Simulation summary

DFT (LDA) predicts that aluminum (Al) (fcc (A1) input geometry) has an elastic stiffness coefficient c44 of 32.23 GPa. In experiments on Al (Fm-3m), the C44 is 28.5 GPa (cubic, single crystal, 298 K).
DFT (PBE) gives LaAl2P (space group No. 180) a volume per atom of 22.1 Å³/atom.